Compound & Symmetry & System & Functional & Result \\
\hline
rhombohedral Rb3K2CuAsP & R-3m & R-3m-ordered, unlike-pair fraction 100% & PET-MAD-S 1.6 (machine-learned potential) & bulk modulus 20 GPa \\
cubic NbAu2 & Fd-3m & - & WC & density of states within about 0.2 eV of the Fermi level 1.756 states/eV per atom \\
orthorhombic BaSr3Mg4Bi4S2 & Amm2 & - & HSE & theoretical band gap 0.50 eV \\
monoclinic MgAgScSe3 & Cm & - & r²SCAN & volume 27.2 Å³ per atom \\
trigonal Mg6SeS2Te3 & P31m & (0001) biaxial strain, ε = -0.5% & HSE & theoretical band gap 2.43 eV \\
NaBaOH & P4/nmm & - & HSE & theoretical band gap 3.24 eV \\
tetragonal PrNiO2 & P4/mmm & - & LDA (VWN) & net moment 0.47 μB per atom \\
tetragonal NbPt6Ga & P4/mmm & - & LDA & volume 14.8 Å³ per atom \\
orthorhombic TaCo6Ti5 & Cmmm & at p = 20 GPa & GGA-PBEsol & lattice constant a 3.905 Å; lattice constant b 11.75 Å; lattice constant c 6.135 Å; density 9.129 g/cm³; mean distance to the nearest neighbour 2.445 Å; shortest distance from Ti to its first shell of neighbours 2.404 Å \\
orthorhombic Sr4AuHg3 & Pmm2 & - & r²SCAN & bulk modulus 32 GPa \\
monoclinic Sr2Mg2ZnHg3Si4 & Pm & - & PET-OMAD-S (machine-learned potential) & volume 21.4 Å³ per atom \\
orthorhombic PdCo3B2 & Fmm2 & - & r²SCAN & energy of formation -0.06 eV per atom \\
orthorhombic SnGeCSi5 & P222 & uniaxial strain ∥ [001]: +3% & LDA & density of states within about 0.2 eV of the Fermi level 0.169 states/eV per atom \\
monoclinic Lu5HfN6 & C2/m & - & PET-OMat-S (machine-learned potential) & lowest optical phonon at the zone centre (negative if imaginary) 108.9 cm⁻¹ \\
tetragonal CaCoGe & P4/nmm & at p = 6 GPa & AM05 & theoretical band gap 0.00 eV \\
MgCd2Te3 & Cc & +1% uniaxial strain along [010] & MN12-SX & theoretical band gap 2.05 eV \\